crystal; system; theory; remark; log10 of the ratio of the uptake rate on W(110) to that on SiO2 at 150 °C; log10 of the ratio of the uptake rate on W(110) to that on SiO2 at 250 °C; log10 of the ratio of the uptake rate on W(110) to that on SiO2 at 350 °C
clean W(110) surface versus an a-SiO2 surface with 4.1 OH groups per nm²; "initial uptake of bis(diethylamino)silane after the inhibitor aniline (100 Pa; a full layer wherever it stays), p_precursor = 10 Pa"; transition-state theory on optB88-vdW//r2SCAN+rVV10 (no better than guessing on published processes); "r2SCAN+rVV10 missed its lab check on sticking probabilities; first steps on ideal surfaces, not a film's selectivity; one patch of a glass that a learned potential made; the reference surface relaxed to a lower form; the slab has a lower form; this approach missed its lab check on selectivity; uptake on W(110) may be too high"; 0.0; 0.0; 0.3